DFT results

beta-Ga2O3 (C2/m), Li_i-Al_Ga associate by PBE0 -> association energy for Al_Ga^{×} + Li_i^{•} ⇌ (Al_Ga-Li_i)^{•} (positive if bound) 0.00 eV
α-quartz O2Si, Hf_Si-C_O associate by DFT-r2SCAN (remark: C_O–Hf_Si(+2) may not be converged; the host may rearrange around C_O–Hf_Si(+2)) -> association energy for C_O^{••} + Hf_Si^{×} ⇌ (C_O-Hf_Si)^{••} (positive if bound) 1.15 eV
alpha-Al2O3 (R-3c), La_Al-Ge_Al associate by DFT-HSE06 (remark: some electrons of Ge_Al–La_Al(-3) may be the host's own; some electrons of Ge_Al(-3) may be the host's own) -> association energy for EF at the CBM (positive if bound) 0.94 eV
monoclinic HfO2 (P21/c), F_i-Ca_Hf associate by DFT-HSE06 (remark: Ca_Hf–F_i(-1) can rearrange into a lower defect; the host may rearrange around Ca_Hf–F_i(-1); Ca_Hf–F_i can rearrange into a lower defect; the host may rearrange around Ca_Hf(0); F_i can rearrange into a lower defect) -> association energy for Ca_Hf^{×} + F_i′ ⇌ (Ca_Hf-F_i)′ (positive if bound) 1.93 eV
beta-N4Si3 (P63/m), Al_Si-Al_Si associate by DFT-HSE06 -> association energy for Al_Si^{×} + Al_Si^{×} ⇌ (Al_Si-Al_Si)^{×} (positive if bound) 0.20 eV, association energy for Al_Si′ + Al_Si^{×} ⇌ (Al_Si-Al_Si)′ (positive if bound) 0.27 eV, association energy for Al_Si′ + Al_Si′ ⇌ (Al_Si-Al_Si)′′ (positive if bound) -0.74 eV
hexagonal GaN, Ga_i-P_N associate by DFT-HSE06 -> association energy for EF at the VBM (positive if bound) 0.42 eV, association energy for EF at midgap (positive if bound) 0.58 eV, association energy for EF at the CBM (positive if bound) 0.63 eV, association energy for neutral defects (positive if bound) 0.63 eV
monoclinic GaInO4Zn (P2/m), Vac_In-Al_Ga associate, an ordered alloy by DFT-HSE06 (remark: the host may rearrange around Al_Ga–v_In(0); Al_Ga–v_In can rearrange into a lower defect; the host may rearrange around v_In(0)) -> association energy for Al_Ga^{×} + Vac_In^{×} ⇌ (Al_Ga-Vac_In)^{×} (positive if bound) 0.05 eV
4H-CSi, F interstitial paired with substitutional vanadium on the Si site by DFT-r2SCAN -> association energy for V_Si^{•} + F_i^{•} ⇌ (V_Si-F_i)^{••} (positive if bound) 0.91 eV, association energy for V_Si^{×} + F_i^{•} ⇌ (V_Si-F_i)^{•} (positive if bound) 1.32 eV, association energy for V_Si^{•} + F_i′ ⇌ (V_Si-F_i)^{×} (positive if bound) 1.02 eV, association energy for V_Si^{×} + F_i′ ⇌ (V_Si-F_i)′ (positive if bound) 0.73 eV, association energy for V_Si′ + F_i′ ⇌ (V_Si-F_i)′′ (positive if bound) 0.36 eV